DFT results

[r2SCAN meta-GGA] CrGe₃ in No. 51 (remark: the magnetic order is undecided): magnetic moment per atom = 0.0 Bohr magnetons per atom